DFT results

We ran DFT-r2SCAN on a Mn substitutional on Cu (MnCu) in chalcopyrite copper aluminum ditelluride (1/8 substitution) and found that its net spin moment of the cell is 4.072 μB and its largest spin moment on one atom is 4.006 μB.

We ran LAK on the Sn<sub>2</sub>BaO<sub>3</sub>(001) surface [No. 74] (10.3 Å thick layer) and found that its computed band gap is 1.44 eV.

When the (101) surface of Sc2BiO2 [I4/mmm] (3.5 Å film) is calculated with MS-B86bl (remark: doubtful: it includes the strain energy of another functional's geometry), the surface energy is 0.73 J/m2.

When the (11-20) surface of RbZnP [P-6m2] (10.1 Å film) is calculated with HISS+SOC (remark: doubtful: it includes the strain energy of another functional's geometry), the surface energy is 0.46 J/m2.

We ran DFT-HSE06 on the SrHN(001) surface [No. 63] (16.3 Å thick layer) and found that its computed band gap is 2.18 eV.

When LaScPd6 [P4/mmm] is calculated with DFT-r2SCAN, the density of states within about 0.4 eV of the Fermi level is 0.408 states/eV per atom.

We ran DFT-HSE06 on a (001) film of MgScNi (about 8 Å thick (on the ordered crystal's own axes), with Cd for the outermost Mg) and found that its work function is 3.65 eV.

We ran optB88-vdW on a neutral In-on-Ag antisite defect (InAg) in InAgScY [No. 216] (supercell size: 32 atoms, reference: pure elements) (remark: doubtful: it includes the strain energy of another functional's geometry) and found that its defect formation energy is -0.12 eV.

We ran DFT-r2SCAN on a Ga substitutional on Si (GaSi) in Ge<sub>5</sub>Si [No. 187] (1/8 substitution) and found that its lattice constant a is 3.968 Å, its lattice constant c is 19.66 Å, its mean distance from the doped site to its 4 nearest neighbours is 2.427 Å and its change in volume per atom is 0.254 %.

When Tl4C2SeS5 [C2] is calculated with mBEEF (remark: doubtful: it includes the strain energy of another functional's geometry), the energy of formation is -0.11 eV/atom.

We ran DFT-r2SCAN on the (100) surface of FePt [C2/m] (8.6 Å film) and found that its density of states within about 0.2 eV of the Fermi level is 0.748 states/eV per atom, its spin polarisation near the Fermi level is -59.85 % and its largest spin moment on one atom is 3.346 μB.

We ran DFT-r2SCAN on a neutral Sb vacancy defect (VSb) in ordered In<sub>0.75</sub>Al<sub>0.25</sub>As<sub>0.5</sub>Sb<sub>0.5</sub> [No. 38] (supercell size: 32 atoms) and found that its mean outward shift of the defect site's first shell of neighbours is -0.216 Å and its largest shift of a host atom is 0.630 Å.

We ran SevenNet-0 (machine-learned potential) on a Te substitutional on Se (TeSe) (3-fold site) in Zr<sub>4</sub>LaSe<sub>8</sub> [No. 166] (1/16 substitution) and found that its substitution energy is 0.65 eV.

When the (11-20) surface of Ba2PtPdGa6 [R-3m] (13.1 Å film) is calculated with DFT-r2SCAN (remark: doubtful: the cells may differ in a second way, such as a distortion that only some of them made, so their differences needn't come from the stated change), the surface energy is 0.81 J/m2.

When Sc<sub>2</sub>AsS [No. 166] is calculated with SevenNet-0 (machine-learned potential) (remark: without LO-TO splitting), the top optical phonon is 226 cm-1.

We ran DFT-HSE06 on ordered Sr<sub>0.5</sub>Ca<sub>1.5</sub>Si<sub>0.75</sub>Ge<sub>0.25</sub> [No. 6] and found that its density is 2.708 g/cm³, its mean distance to the nearest neighbour is 3.067 Å, its lattice constant a is 7.910 Å, its lattice constant b is 4.885 Å, its lattice constant c is 9.085 Å and its β of the conventional cell is 89.99 °.

When a neutral O vacancy defect (VO) (site 8 of 8) in InCd<sub>2</sub>Sc<sub>3</sub>O<sub>8</sub> [No. 8] (supercell size: 28 atoms) is calculated with DFT-HSE06, the computed widest gap near the Fermi level is 2.772 eV and the computed gap between filled and empty levels is 2.772 eV.

We ran DFT-HSE06 on Sr2IrCdIn [Cm] and found that its computed band gap is 0.00 eV.

We ran DFT-r2SCAN on the In<sub>2</sub>Pt<sub>2</sub>Sr(110) surface [No. 12] (12.1 Å thick layer) and found that its work function is 4.16 eV.

When the (001) surface of CdHgTe2 [Pnma] (12.1 Å film) is calculated with DFT-HSE06, the ionization energy is 5.11 eV.

When the (110) surface of PbZrF6 [Cmme] (15.6 Å film) is calculated with DFT-PBEsol, the electron affinity is 3.24 eV.

We ran DFT-PBEsol on the CuNi<sub>2</sub>Ti(001) surface [No. 59] (4.4 Å thick layer) and found that its work function is 4.40 eV.

When the AlCuAg<sub>2</sub>Sc<sub>4</sub>(11-20) surface [No. 166] (11.8 Å thick layer) is calculated with HISS (remark: doubtful: it includes the strain energy of another functional's geometry), the surface energy is 1.36 J/m2.

When a Ni substitutional on Sn (NiSn) in rock-salt tin telluride [No. 225] (1/16 substitution) is calculated with DFT-PBEsol, the computed gap between filled and empty levels is 0.000 eV.

We ran DFT-PBEsol on a Cd substitutional on Al (CdAl) (site 3 of 3) in Al<sub>3</sub>InSc<sub>2</sub>N<sub>6</sub> [No. 25] (1/12 substitution) (remark: doubtful: the moment doesn't fit the electron count, so bands are partly filled on this k-mesh) and found that its net spin moment of the cell is 0.778 μB and its largest spin moment on one atom is 0.121 μB.

When Nb on a lattice site (NbSi) in hexagonal diamond silicon (1/36 substitution) is calculated with DFT-r2SCAN, the net spin moment of the cell is 1 μB and the largest spin moment on one atom is 0.630 μB.

We ran PET-OMat-S (machine-learned potential) on the (100) surface of MgZn2WN4 [I-42m] (11.7 Å film) and found that its surface energy is 2.04 J/m2.

When a neutral Te vacancy (site 4 of 4) in In7GaTe8 [C2] (32-atom cell, from the pure elements) is calculated with DFT-HSE06 (remark: doubtful: it includes the strain energy of another functional's geometry), the defect formation energy is 1.53 eV.

When a neutral Ca vacancy defect (VCa) in AuPd<sub>3</sub>Ca<sub>2</sub> [No. 166] (supercell size: 24 atoms, reference: pure elements) is calculated with LAK (remark: doubtful: it includes the strain energy of another functional's geometry), the defect formation energy is 1.12 eV.

We ran DFT-PBEsol on a neutral Pd vacancy defect (VPd) (10-fold site) in Pd<sub>7</sub>ScAs<sub>2</sub> [No. 139] (supercell size: 30 atoms) and found that its density of states within about 0.4 eV of the Fermi level is 0.380 states/eV per atom.

We ran vdW-DF-C09 on PbIr [No. 63] and found that its density of states within about 0.4 eV of the Fermi level is 0.614 states/eV per atom.

When a neutral O vacancy (next to 2 Ti and 1 Zr) in ZrTi2GeO8 [C222] (72-atom cell, from the pure elements) is calculated with SevenNet-0 (machine-learned potential), the defect formation energy is 3.64 eV.